An O atom (bonded to C) of gaseous formaldehyde (HCHO) (gas phase, single molecule) was studied in r2SCAN ΔSCF on r2SCAN+rVV10 geometries, where its O 1s core-electron binding energy (CEBE) relative to vacuum after calibration to a single measured line equals 539.44 eV, its O 1s core-level shift with respect to O bound to 2 H atoms in gaseous H2O equals -0.45 eV, its initial-state part of BE(O 1s) − BE(1s of O bonded to 2 H in H2O gas) equals 0.47 eV and its screening term in ΔEB(O 1s) relative to O bound to 2 H in H2O(g) equals -0.92 eV.
a 5-atom Ir cluster on CH3-terminated Si(111), with one CH3 per top-layer Si atom (lowest-energy isomer identified, without surface reaction) was studied in r2SCAN+rVV10 (remark: this method missed its lab check; may include a change of the surface itself; an atom lies within the surface; includes the cost of raising sunken adatoms to the surface; rests on an intact structure that is metastable against reacting with the surface), where its Eb/n relative to isolated adatoms (positive = attractive) equals 0.20 eV and its adatom detachment energy (one atom, final state an isolated adatom) equals 1.20 eV.
Within r2SCAN+rVV10, the reaction O-H* + Hf(NMe2)4 → O-Hf(NMe2)3* + HNMe2 (Hf(NMe2)4 = tetrakis(dimethylamido)hafnium) at a full inhibitor layer of (dimethylamino)trimethylsilane (bound by SiMe3(NMe2) + H* → SiC3H9* + C2H7N; 3.4 per nm²) on amorphous InGaZnO4 with 6.9 OH per nm² (1.16 nm² cell) (remark: not checked against measurements; a surface atom is drawn up, over an unknown barrier; one patch of a glass that a learned potential made; the slab has a lower form) is found to have a reaction energy from the separated reactants to the adsorbed products of 0.73 eV and a reaction energy from the separated reactants to the separated products of 0.70 eV.
A Cl atom (bonded to B, and to Al of the surface; Cl-B 1.88 Å, Cl-surface Al 2.59 Å) of intact adsorbed BCl3 on amorphous Al2O3 with 7.2 F per nm² (coverage 0.90 per nm²) was studied in r2SCAN ΔSCF on r2SCAN+rVV10 geometries (remark: not checked against measurements; one small patch, and a learned potential made the glass; the surface is metastable, as it has a lower form; partly dissociated, with a bond stretched by over 18%; at best metastable, as a reacted form is lower; a bond of the surface opens), where its Cl 2p3/2 binding energy shift relative to Cl bonded to B in gas-phase BCl3 equals -0.84 eV, its Cl 2p3/2 XPS shift due to initial-state effects, relative to B-bound Cl in BCl3 vapor equals 0.12 eV and its Cl 2p3/2 core-level shift minus its initial-state part, relative to Cl bonded to B in gas-phase BCl3 equals -0.96 eV.
Within HSE06 hybrid DFT, C incorporated on the O sublattice (C(O)) in monoclinic HfO2 (space group No. 14) (O site, CN = 3 (Hf), d_avg = 2.08 Å, M = 1 μB (q = +1), 0 μB (q = 0), metastable at q = 0) (remark: it has rearranged away from the named sites; one charge is never the lowest (negative U); the carrier changes its orbital on the way; the host also self-traps holes; such barriers missed their lab check, and real ones can be far lower) is found to have a Marcus barrier for hole capture in charge state 0 of 0.70 eV.
Within r2SCAN meta-GGA, 4H-SiC:As (P63mc, 0.781% of Si sites, [As] = 3.8×10²⁰ cm⁻³) (periodic array of neutral dopants, site beside 4 C (quasi-cubic), at the undoped r2SCAN lattice, site symmetry 3m) (remark: the same calculation in HSE06 missed its lab check; another form is close in energy, and other methods may prefer it) is found to have a change in the electron optical mass on including SOC (rigid bands of the undoped host filled with as many electrons) of 0.0 %.
gaseous SiHClBr (name: bromochlorosilyl radical) was studied in ωB97X-D3(BJ), where its energy of zero-point vibrations equals 0.296 eV.
Within r2SCAN molecular dynamics, a recoiling Si atom in SiGe (space group F-43m) (bonded to 4 Ge, 144-atom cell at 0 K, kicked along [0.34 0.92 -1], 49° from pointing at a bonded neighbour, on a line that passes 1.0 Å from the Si atom 3.8 Å ahead, one trajectory after a recoil of 10.9 eV) is found to have an instantaneous KE of the primary recoil (t = 415.38 fs) of 0.04 eV.
the protonolysis reaction AlH(CH3)2(g) + HCl(g) → AlH(CH3)Cl(g) + CH4(g) was studied in ωB97M-V//ωB97X-D3(BJ), where its Eckart transmission coefficient for the highest-energy transition state at 100 °C equals 1.2, its Eckart transmission coefficient for the highest-energy transition state at 200 °C equals 1.1, its Eckart transmission coefficient for the highest-energy transition state at 300 °C equals 1.1 and its Eckart transmission coefficient for the highest-energy transition state at 400 °C equals 1.1.
Within LAK + Boltzmann transport with a constant mean free path, Cu3P (space group No. 164) (after r2SCAN structural relaxation) (remark: the same calculation in r2SCAN missed its lab check; the lattice has imaginary phonons at 295 K in one or more functionals) is found to have an apparent carrier conc. n_Hall at 295 K (from magnitude of avg. RH) of 3.67 ×10²² cm⁻³ and a Hall mobility μH at 295 K per nanometer of mean free path of 1.19 cm²/(V s).
Within ωB97M-V//ωB97X-D3(BJ), the fragmentation of gaseous LaH2(NH2) into LaH2 and NH2⁻ upon electron capture (remark: not checked against measurements) is found to have a thermodynamic threshold energy at 0 K of 3.60 eV.
Ge incorporated on the As sublattice (Ge(As)) in AlAs was studied in r2SCAN meta-GGA (remark: the spin is unsure), where its unpaired electron count at charge +1 equals 2, its unpaired electron count at charge 0 equals 1, its unpaired electron count at charge -1 equals 0.0 and its local magnetic moment on the Ge atom in charge state +1, within its PAW sphere equals 0.35 μB.
Within ωB97X-D3(BJ), gaseous SiMe3(dmae) (name: (2-dimethylaminoethoxy)trimethylsilane) is found to have a center-to-ligand Si-C separation of 1.870 Å, a R_Si–O of 1.658 Å, a R_Si–N of 3.436 Å, a C-Si-C bond angle (min.) of 109 deg, a maximum C-Si-C angle of 110 deg and a smallest C–Si–N bond angle of 75 deg.
an extra Bi atom in hydrogenated amorphous silicon carbonitride (SiCN:H) with 39% H (charge +2, mean over cells' lowest sites) was studied in r2SCAN meta-GGA (remark: this method missed its lab check; the glass is a bond-switching model), where its distance from Bi to its nearest neighbor equals 2.17 Å.
Within transition-state theory on optB88-vdW//r2SCAN+rVV10, the reaction O-H* + Hf(NMe2)4 → O-Hf(NMe2)3* + HNMe2 (Hf(NMe2)4 = tetrakis(dimethylamido)hafnium) at a full inhibitor layer of butylphosphonic acid (bound by BuPO3H2 + OH* → PC4H10O3* + H2O; 4.5 per nm²) on hydroxylated (-111) surface of monoclinic ZrO2, with 4.5 bridging OH groups per nm² (1.33 nm² surface unit cell, gas-phase pressure of 10 Pa) (remark: not checked against measurements; from a constrained structure, not a true saddle; the reference layer relaxed to a lower form; with estimated vibrations) is found to have a common logarithm of the forward reaction rate coefficient (per second, from the adsorbed state) at 250 °C of -102.5.
Within r2SCAN meta-GGA, O incorporated on the P sublattice (O(P)) in GaP (in the q = -1 charge state) is found to have an off-center displacement of O of 0.00 Å.
a single gas-phase pair of neutral H and W atoms (energy: CM frame, scattering: classical, potential: repulsive part, state: lowest found) was studied in scalar-relativistic ωB97M-V (remark: not checked against measurements), where its momentum-transfer cross section at 100 eV equals 1.18 Å², its momentum-transfer cross section at 300 eV equals 0.581 Å², its momentum-transfer cross section at 1000 eV equals 0.225 Å² and its momentum-transfer cross section at 3000 eV equals 0.0834 Å².
ethylenediamine-promoted hydrolytic cleavage of the Si–N bond of SiF3-NHSiH3 (a cluster representing silicon nitride) in water (associative alternative to the lowest reaction path identified, at 1 M etchant with 3 more explicit waters) was studied in LC-ωPBE-D3(BJ)/SMD//B3LYP-D4 (remark: this method missed its lab check; rough, as a constrained structure stands in for a saddle; ωB97M-V's Si-N barriers are far below those from measured etch rates), where its largest free energy barrier at 25 °C measured from the reactants or any preceding minimum equals 56.6 kJ mol⁻¹.
Within r2SCAN-D4//ωB97X-D3(BJ), gaseous Si(NEt2) (name: (diethylamido)silicon) (remark: not checked against measurements; a ground state's spin is unsure; more diffuse functions might bind the anion more) is found to have an adiabatic EA of 0.30 eV and a first VDE of the corresponding monoanion of 0.36 eV.
Ti(NH3)Cl4* dissociation into TiCl4* and NH3* on the N/Ti-terminated TiN(100) surface was studied in rev-vdW-DF2 (remark: this method missed its lab check; only an estimate, as no saddle converged), where its activation energy from the adsorbed reactant equals 0.88 eV.
The reaction MoCp2H2 → MoH2(C5H5)* + C5H5* (MoCp2H2 = bis(cyclopentadienyl)dihydridomolybdenum) on bare C54-TiSi2(001) slab (1.57 nm² periodic slab model) was studied in optB88-vdW//r2SCAN+rVV10 (remark: r2SCAN+rVV10 missed its lab check on barriers; a higher saddle may lie on the way; other bonds change too; the slab has a lower form), where its transition-state energy referenced to the reactants at infinite separation equals -1.16 eV.
An O atom (bonded to 1 In, 1 Ga and 2 Zn; 3.56 Å from the defect) at interstitial H (charge -1; as a hydroxyl; nearest metals Ga at 2.4 Å, Zn at 2.6 Å, Zn at 2.8 Å, In at 2.9 Å and Ga at 3.0 Å) in amorphous In-Ga-Zn-O (In:Ga:Zn = 4:2:3) was studied in r2SCAN meta-GGA (remark: such values missed their lab check; a learned potential made the glass; metals trap two of the electrons, and in HSE06 such forms are almost never as stable as charge +1), where its electric quadrupole coupling constant C_Q of the O-17 nucleus equals 3.34 MHz and its electric-field-gradient (EFG) asymmetry η equals 0.33.
A C atom (bonded to 3 H and O) of gaseous methanol (MeOH) (gas phase, single molecule) was studied in HSE06 ΔSCF on r2SCAN+rVV10 geometries, where its C 1s core-electron binding energy (CEBE) relative to vacuum after calibration to a single measured line equals 292.52 eV and its C 1s core-level shift with respect to C bound to 4 H atoms in gaseous CH4 equals 1.68 eV.
Within BEEF-vdW on rescaled rev-vdW-DF2 geometries, Al in place of one Mo atom 2.3 Å below the Mo/Si-terminated tetragonal MoSi2(110) surface (remark: the same calculation in rev-vdW-DF2 missed its lab check on pure metals) is found to have a substitution energy of Al for Mo relative to bulk Al and bulk Mo of 2.84 eV and an E_segr from a like site at 4.6 Å depth to this site (negative if exothermic) of -0.41 eV.
Within harmonic transition-state theory on r2SCAN+rVV10//rev-vdW-DF2, the reaction SiCl* + H* → HCl* + Si* on Si-terminated CoSi2(111) (remark: the same calculation in rev-vdW-DF2 missed its lab check on barriers) is found to have a log10 of the forward rate coefficient in s⁻¹ per surface site at 200 °C, for unit coverages of the reactants of -9.7, a log10 of the forward rate coefficient in s⁻¹ per surface site at 300 °C, for unit coverages of the reactants of -5.6, a log10 of the forward rate coefficient in s⁻¹ per surface site at 400 °C, for unit coverages of the reactants of -2.6 and a log10 of the reverse rate coefficient in s⁻¹ per surface site at 300 °C, for unit coverages of the reacting species of 8.0.
A surface W atom (bonded to 10 W, and to C and Co of the adsorbate; level with the adsorbate-free surface's top heavy atom) beside the adsorbed product of the step CoCp(CO)2 → Co(C5H5)(CO)* + CO* on bare W(110) surface (coverage = 0.88/nm2) was studied in PBEsol ΔSCF on r2SCAN+rVV10 geometries (remark: its lab check passed, but had no case like this; the product may have lower forms), where its W 4f7/2 core-level binding energy relative to EF (calibrated against one experimental peak) equals 31.13 eV and its W 4f7/2 relative binding energy (substrate line set to zero) equals -0.27 eV.
the decomposition of surface-bound CHCH2CHC to surface-bound CCH2CHC and hydrogen adatom on Rh(211) was studied in harmonic transition-state theory on rev-vdW-DF2 (remark: this method missed its lab check on barriers), where its log10 of the forward rate constant in s⁻¹ at 200 °C equals 9.2, its log10 of the forward rate constant in s⁻¹ at 300 °C equals 9.9, its log10 of the forward rate constant in s⁻¹ at 400 °C equals 10.4 and its log10 of the reverse rate coefficient in s⁻¹ per surface site at 300 °C, for unit coverages of the reacting species equals 5.3.
the reaction 3 Rh(acac)(CO)2(g) + 2 Si2H6(g) → Rh3Si4(s) + 3 CH3CCH(g) + 3 CH2CO(g) + 6 CO(g) + 9/2 H2(g) + 3 H2O(g) (acac: acetylacetonate) was studied in CCSD(T) with measured sublimation enthalpies and rev-vdW-DF2's formation energy of the solid, where its reaction enthalpy at 298 K equals 3.52 eV.
Within HSE06 hybrid DFT, Cu incorporated on the Hf sublattice (Cu(Hf)) in ordered Hf0.5Zr0.5O2 (space group No. 2) (ordered phase of the alloy) (remark: a further charge may be stable; this method missed its lab check) is found to have a lowest thermodynamically stable charge state of -3 e.
antipolar orthorhombic (Pbca) Hf0.5Zr0.5O2 with Sr on 9.38% of the cation sites and compensating vacancies on 4.69% of the O sites (stress-free, one quasi-random Zr15Hf14Sr3O61 cell) was studied in DFT-LDA (remark: not checked against measurements), where its smallest pseudocubic lattice constant equals 5.001 Å, its median of the three pseudocubic lattice parameters equals 5.103 Å and its long-axis lattice parameter of the pseudocubic cell equals 5.228 Å.
Within PBE0-D3(BJ)//ωB97X-D3(BJ), the loss of CO from FeF(CO)4 to give FeF(CO)3 in the gas phase (remark: not checked against measurements; a ground state's spin is unsure) is found to have a bond dissociation energy (BDE) at 0 K of 0.74 eV.
Within LAK + Boltzmann transport with a constant mean free path, ZrRu2 (space group P63/mmc) (r2SCAN structure) (remark: not checked against measurements) is found to have a three-axis average of the transverse orbital MR at a field-mean free path product of 100 T nm of 3.8 %, a three-axis average of the transverse orbital MR at a field-mean free path product of 1000 T nm of 74 %, a longitudinal orbital MR (three-axis average, field × mean free path = 100 T nm) of 1.9 % and a longitudinal orbital MR (three-axis average, field × mean free path = 1000 T nm) of 25 %.